Simulation summary

* tetragonal MgCdSn₂F₁₂ (magnesium cadmium tin fluoride) [I4/mmm]: DFT (LDA) (remark: doubtful: it includes the strain energy of another functional's geometry) MgSnF₆–CdSnF₆ mixing energy (P4/mmm endmembers as reference) -1.517 meV/atom